Calculated properties

Compound & Space group & Case & Method & Remark & Result \\
\hline
ZnSnTeO₆ & P321 & holes & r2SCAN with spin–orbit coupling & The holes are so heavy that they may hop rather than move in bands, which the calculation assumes & maximum power factor per unit relaxation time (PF/τ) at 300 K 14 ×10¹⁰ W/(m K² s); maximum power factor per unit relaxation time (PF/τ) at 600 K 16 ×10¹⁰ W/(m K² s); maximum power factor per unit relaxation time (PF/τ) at 900 K 15 ×10¹⁰ W/(m K² s) \\
C-type samarium oxide & - & - & r²SCAN & - & maximum polar-mode LO frequency ωLO 582 cm^-1 \\
Cd₂Ge₂AsP₃ & C2 & - & r²SCAN & signs depend on the cell's orientation & piezoelectric modulus d14 -2.2 pC/N; piezoelectric modulus d16 0.0 pC/N; piezoelectric modulus d21 -0.9 pC/N; piezoelectric modulus d22 -0.3 pC/N; piezoelectric modulus d23 1.4 pC/N; piezoelectric modulus d25 0.6 pC/N \\
Ca2(CN2)F2 & P-3m1 & - & r²SCAN & - & E_hull 11 meV atom⁻¹; cohesive energy per atom 5.70 eV/atom; density 2.66 g/cm3 \\